- D024 Pt3Ti, after r2SCAN structural relaxation: LAK + Boltzmann transport with a constant mean free path (remark: not checked against measurements) three-axis-averaged transverse orbital Δρ/ρ(0) at Bℓ = 100 T nm (ℓ the mean free path) 3.2 %, three-axis-averaged transverse orbital Δρ/ρ(0) at Bℓ = 1000 T nm (ℓ the mean free path) 93 %, orbital contribution to the longitudinal magnetoresistance at Bλ = 100 T nm, averaged over x, y and z 0.74 %, orbital contribution to the longitudinal magnetoresistance at Bλ = 1000 T nm, averaged over x, y and z 9.8 %
- LaRhIn5 (P4/mmm), r2SCAN structure: r²SCAN + Boltzmann transport with a constant mean free path (remark: not checked against measurements) three-axis-averaged transverse orbital Δρ/ρ(0) at Bℓ = 100 T nm (ℓ the mean free path) 2.6 %, three-axis-averaged transverse orbital Δρ/ρ(0) at Bℓ = 1000 T nm (ℓ the mean free path) 45 %, orbital contribution to the longitudinal magnetoresistance at Bλ = 100 T nm, averaged over x, y and z 0.88 %, orbital contribution to the longitudinal magnetoresistance at Bλ = 1000 T nm, averaged over x, y and z 12 %
- BSc3Sn (Pm-3m), after r2SCAN structural relaxation: PBEsol + Boltzmann transport with a constant mean free path (remark: not checked against measurements) three-axis-averaged transverse orbital Δρ/ρ(0) at Bℓ = 100 T nm (ℓ the mean free path) 7.3 %, three-axis-averaged transverse orbital Δρ/ρ(0) at Bℓ = 1000 T nm (ℓ the mean free path) 150 %, orbital contribution to the longitudinal magnetoresistance at Bλ = 100 T nm, averaged over x, y and z 4.1 %, orbital contribution to the longitudinal magnetoresistance at Bλ = 1000 T nm, averaged over x, y and z 41 %
- C15b Cu5Zr, after r2SCAN structural relaxation: r²SCAN + Boltzmann transport with a constant mean free path (remark: not checked against measurements) three-axis-averaged transverse orbital Δρ/ρ(0) at Bℓ = 100 T nm (ℓ the mean free path) 0.76 %, three-axis-averaged transverse orbital Δρ/ρ(0) at Bℓ = 1000 T nm (ℓ the mean free path) 28 %, orbital contribution to the longitudinal magnetoresistance at Bλ = 100 T nm, averaged over x, y and z 0.38 %, orbital contribution to the longitudinal magnetoresistance at Bλ = 1000 T nm, averaged over x, y and z 8.6 %
- MgAg2Cd (Fm-3m), r2SCAN structure: r²SCAN + Boltzmann transport with a constant mean free path (remark: not checked against measurements) three-axis-averaged transverse orbital Δρ/ρ(0) at Bℓ = 100 T nm (ℓ the mean free path) 0.79 %, three-axis-averaged transverse orbital Δρ/ρ(0) at Bℓ = 1000 T nm (ℓ the mean free path) 23 %, orbital contribution to the longitudinal magnetoresistance at Bλ = 100 T nm, averaged over x, y and z 0.31 %, orbital contribution to the longitudinal magnetoresistance at Bλ = 1000 T nm, averaged over x, y and z 11 %
- BaPd2Sb2 (I4/mmm), after r2SCAN structural relaxation: HSE06 + Boltzmann transport with a constant mean free path (remark: not checked against measurements; without dispersion, so weakly bound layers or chains may lie too far apart) three-axis-averaged transverse orbital Δρ/ρ(0) at Bℓ = 100 T nm (ℓ the mean free path) 0.74 %, three-axis-averaged transverse orbital Δρ/ρ(0) at Bℓ = 1000 T nm (ℓ the mean free path) 24 %, orbital contribution to the longitudinal magnetoresistance at Bλ = 100 T nm, averaged over x, y and z 0.18 %, orbital contribution to the longitudinal magnetoresistance at Bλ = 1000 T nm, averaged over x, y and z 7.4 %
- Nb3Ni2Si (Fd-3m), r2SCAN structure: PBEsol + Boltzmann transport with a constant mean free path (remark: not checked against measurements) three-axis-averaged transverse orbital Δρ/ρ(0) at Bℓ = 100 T nm (ℓ the mean free path) 7.0 %, three-axis-averaged transverse orbital Δρ/ρ(0) at Bℓ = 1000 T nm (ℓ the mean free path) 120 %, orbital contribution to the longitudinal magnetoresistance at Bλ = 100 T nm, averaged over x, y and z 4.0 %, orbital contribution to the longitudinal magnetoresistance at Bλ = 1000 T nm, averaged over x, y and z 40 %
- L12 LaPd3 (Pm-3m), after r2SCAN structural relaxation: HSE06 + Boltzmann transport with a constant mean free path (remark: not checked against measurements) three-axis-averaged transverse orbital Δρ/ρ(0) at Bℓ = 100 T nm (ℓ the mean free path) 0.17 %, three-axis-averaged transverse orbital Δρ/ρ(0) at Bℓ = 1000 T nm (ℓ the mean free path) 12 %, orbital contribution to the longitudinal magnetoresistance at Bλ = 100 T nm, averaged over x, y and z 0.23 %, orbital contribution to the longitudinal magnetoresistance at Bλ = 1000 T nm, averaged over x, y and z 14 %
- kingstonite (Rh3S4) (C2/m), r2SCAN structure, axes c < a < b: r²SCAN + Boltzmann transport with a constant mean free path (remark: not checked against measurements) three-axis-averaged transverse orbital Δρ/ρ(0) at Bℓ = 100 T nm (ℓ the mean free path) 0.86 %, three-axis-averaged transverse orbital Δρ/ρ(0) at Bℓ = 1000 T nm (ℓ the mean free path) 29 %, orbital contribution to the longitudinal magnetoresistance at Bλ = 100 T nm, averaged over x, y and z 0.47 %, orbital contribution to the longitudinal magnetoresistance at Bλ = 1000 T nm, averaged over x, y and z 20 %
- tetragonal Ni3P, after r2SCAN structural relaxation: LAK + Boltzmann transport with a constant mean free path (remark: not checked against measurements) three-axis-averaged transverse orbital Δρ/ρ(0) at Bℓ = 100 T nm (ℓ the mean free path) 2.3 %, three-axis-averaged transverse orbital Δρ/ρ(0) at Bℓ = 1000 T nm (ℓ the mean free path) 62 %, orbital contribution to the longitudinal magnetoresistance at Bλ = 100 T nm, averaged over x, y and z 0.98 %, orbital contribution to the longitudinal magnetoresistance at Bλ = 1000 T nm, averaged over x, y and z 24 %
- L12 LaSn3 (Pm-3m), after r2SCAN structural relaxation: HSE06 + Boltzmann transport with a constant mean free path (remark: not checked against measurements) three-axis-averaged transverse orbital Δρ/ρ(0) at Bℓ = 100 T nm (ℓ the mean free path) 2.5 %, three-axis-averaged transverse orbital Δρ/ρ(0) at Bℓ = 1000 T nm (ℓ the mean free path) 53 %, orbital contribution to the longitudinal magnetoresistance at Bλ = 100 T nm, averaged over x, y and z 1.6 %, orbital contribution to the longitudinal magnetoresistance at Bλ = 1000 T nm, averaged over x, y and z 23 %
- Ni3Sn (P63/mmc), r2SCAN structure: r²SCAN + SOC + Boltzmann transport with a constant mean free path (remark: not checked against measurements) three-axis-averaged transverse orbital Δρ/ρ(0) at Bℓ = 100 T nm (ℓ the mean free path) 1.3 %, three-axis-averaged transverse orbital Δρ/ρ(0) at Bℓ = 1000 T nm (ℓ the mean free path) 34 %, orbital contribution to the longitudinal magnetoresistance at Bλ = 100 T nm, averaged over x, y and z 0.51 %, orbital contribution to the longitudinal magnetoresistance at Bλ = 1000 T nm, averaged over x, y and z 13 %